silver tantalum sulfide (Ag3TaS4) [P-43m, no. 215], electrons
functional: r²SCAN + spin-orbit coupling
S (900 K, doping 1e+18 cm⁻³): -722 μV/K
S (900 K, doping 1e+19 cm⁻³): -524 μV/K
S (900 K, doping 1e+20 cm⁻³): -329 μV/K
S (900 K, doping 1e+21 cm⁻³): -142 μV/K